DFT results

Mo-Al compound Mo$_{3}$Al (space group Pm$\bar{3}$n), freestanding 1.18 nm thick membrane with (100) surface orientation, made, 9 atomic layers thick, Al/Mo-terminated on both sides, at 300 K, current parallel to the better-conducting in-plane <100> axis
functional: RPBE on rescaled r2SCAN geometries
remark: not checked against measurements
ballistic conductance per unit width at E − E$_{F}$ = -0.2 eV: 10.5 G₀/nm
ballistic conductance per unit width at E − E$_{F}$ = -0.1 eV: 11.9 G₀/nm
ballistic conductance per unit width at E − E$_{F}$ = +0.1 eV: 12.1 G₀/nm
ballistic conductance per unit width at E − E$_{F}$ = +0.2 eV: 11.8 G₀/nm

monoclinic Ga$_{2}$O$_{3}$, Li incorporated on the Ga sublattice adjacent to Ti incorporated on the Ga sublattice ($\mathrm{Li_{Ga}}$–$\mathrm{Ti_{Ga}}$), charge +1, spin 1, on the Ga site with 4 O at a mean 1.84 Å and the Ga site with 6 O at a mean 2.00 Å, about C1 symmetry, nucleus: O with 2 Ga at 1.89 to 2.01 Å and 1 Li at 1.95 Å, 3.06 Å from the atom with the most spin
functional: HSE06 hybrid DFT
¹⁷O A-tensor eigenvalue of smallest magnitude: 29.5 MHz
¹⁷O A-tensor eigenvalue of intermediate magnitude: 30.6 MHz
oxygen-17 hyperfine interaction tensor eigenvalue farthest from zero: -154 MHz
core contribution to the ¹⁷O Fermi contact term: 52.5 MHz

(101) face of α-cristobalite (SiO$_{2}$) bearing 4.9 single silanols (≡Si–OH) per square nanometre, reaction O-WF5* + H2S → O-WF4(SH)* + HF (co-reactant's ligand exchange; following O-H* + WF6 → O-WF5* + HF; the grafted W is bonded to one O of the surface), lateral cell size 1.63 nm²
functional: transition-state theory on rev-vdW-DF2//r2SCAN+rVV10
remark: r2SCAN+rVV10 missed its lab check on barriers; a higher saddle may lie on the way
base-10 log of the elementary-step rate constant, in s⁻¹, from the adsorbed initial state at 300 °C: 0.8
base-10 log of the elementary-step rate constant, in s⁻¹, from the adsorbed initial state at 400 °C: 2.0

monoclinic ZrO$_{2}$($\bar{1}$11) surface, hydroxylated to 2.3 terminal OH nm⁻² and 2.3 bridging OH nm⁻², with 2.3 H$_{2}$O nm⁻², reaction O-H* + Ti(NMe2)4 → O-Ti(NMe2)3* + HNMe2 (first ligand exchange), lateral cell area of 1.33 nm²
functional: RPBE//r2SCAN+rVV10
remark: r2SCAN+rVV10 missed its lab check on barriers; a barrierless path may exist; a lower path may exist
surface reaction barrier from the adsorbed reactant, E$_{act}$: -0.09 eV
transition-state energy relative to the separated reactants: 0.58 eV
energy barrier of the reverse surface reaction, from adsorbed products: -0.27 eV
overall barrier height, largest energy difference between any state and a later, higher one, counting desorption: 0.85 eV